{"formula": "hydroxylated α-cristobalite SiO2(101) (single silanols, 4.9 OH/nm²)", "case": "C atom (in a molecule with no bond to the surface; bonded to 3 H and C) of intact adsorbed SiMe3(OEt), adsorbed at a surface density of 0.61 × 10¹⁴ per cm²", "xc": "PBEsol ΔSCF on r2SCAN+rVV10 geometries", "remark": "not checked against measurements", "core-level C 1s binding-energy shift (relative to C bonded to 3 H and C in gaseous SiMe3(OEt)) [eV]": -0.06}